Simulation summary

Crystal & Symmetry & System & Functional & Remark & Formation energy [eV] \\
\hline
W2Cr2CN3 & P-6m2 & neutral C interstitial, 32-atom cell, from the pure elements & PET-OMat-S (machine-learned potential) & - & 3.74 \\
Ti2NbAl9 & Immm & neutral Al vacancy (site 3 of 4), 36-atom cell, from the pure elements & DFT (r2SCAN) & - & 2.85 \\
Nb3WV2C6 & Pm & neutral C vacancy (site 6 of 6), 24-atom cell, from the pure elements & hybrid DFT (HSE06) & doubtful: it includes the strain energy of another functional's geometry & 0.07 \\
Ta₂Sn₃Se₁₀ & P-1 & neutral Se-on-Sn antisite defect (site 2 of 2), 30-atom host supercell, chemical potentials taken from the elemental phases & rVV10 & - & 1.41 \\
Mg₄ZrNb₃N₈ & R-3m & neutral Nb vacancy, 32-atom host supercell, chemical potentials taken from the elemental phases & hybrid DFT (HSE06) & doubtful: it includes the strain energy of another functional's geometry & 4.40 \\
Rh₂Pd₇ & P-31m & neutral Rh-on-Pd antisite defect (next to 6 Pd and 6 Rh), 27-atom supercell, Pd-rich conditions & OFR2 & doubtful: it includes the strain energy of another functional's geometry & -0.13 \\
Ca8AuBi5 & I-4 & neutral Ca-on-Bi antisite (site 2 of 2), 28-atom cell, from the pure elements & DFT (r2SCAN) & - & 3.56 \\
Zn₅S₂SeTe₂ & R3m & neutral Te vacancy (site 2 of 2), 40-atom host supercell, chemical potentials taken from the elemental phases & PBEsol+D3(BJ) & doubtful: it includes the strain energy of another functional's geometry & 3.34 \\
Mg2La3In4 & C2/m & neutral Mg vacancy, 36-atom cell, from the pure elements & DFT (PBEsol) & - & 1.12 \\
Mo3Cr & Pm-3n & neutral Mo-on-Cr antisite, 32-atom cell, Mo-rich & DFT (PBEsol) & - & 0.51 \\
TiPtSi & Pnma & neutral Pt vacancy, 24-atom cell, from the pure elements & DFT (r2SCAN) & - & 2.99 \\
CaLa₃Se₄ & Pm-3m & neutral La-on-Ca antisite defect, 32-atom host supercell, chemical potentials taken from the elemental phases & hybrid DFT (HSE06) & doubtful: it includes the strain energy of another functional's geometry & -0.30 \\